Computed values

Q: What does r2SCAN meta-GGA give for a Zn atom (neighbours O at 1.88, 1.90 and 2.02 Å; H at 1.73 Å; nearest metal Zn at 2.71 Å; 1.73 Å from the defect) at interstitial H (charge 0; as H on metal; nearest metals Zn at 1.7 Å, Zn at 1.7 Å, Ga at 3.1 Å, Ga at 3.2 Å and Zn at 3.4 Å) in non-crystalline InGaZnO4 (remark: a learned potential made the glass; the structure isn't a minimum in HSE06; the isotropic part lacks core polarization; this form is never the stable one in HSE06)?
A: The ⁶⁷Zn Fermi contact coupling constant is -34.3 MHz, the zinc-67 principal hyperfine parameter A of smallest magnitude is -24.1 MHz, the ⁶⁷Zn hyperfine coupling A_yy (intermediate-magnitude principal value) is -30.3 MHz and the zinc-67 principal hyperfine parameter A of largest magnitude is -48.3 MHz.